crystal	space group	functional	result
tetragonal Bi2Ca4Sb	I-42d	r²SCAN+rVV10	DOS(EF) (with SOC) 0.43 per eV per atom
monoclinic TaMg2Li3O6	C2/m	r²SCAN	n(Ta 5d) per atom summed over filled states 2.4; occupied Ta 5d band centre relative to the VBM -3.55 eV; n(O 2p) per atom summed over filled states 5.2; occupied O 2p band centre relative to the VBM -1.86 eV
NiCrTe2	P21/c	r²SCAN+rVV10	absolute value of the spin moment μS at the Cr site (SOC included) 3.11 μB
hexagonal Al6TiSc	P-6m2	r²SCAN	orbital-resolved DOS at EF for Sc 3d (eV⁻¹ per Sc atom) 0.37; orbital-resolved DOS at EF for Ti 3d (eV⁻¹ per Ti atom) 1.11; orbital-resolved DOS at EF for Al 3p (eV⁻¹ per Al atom) 0.16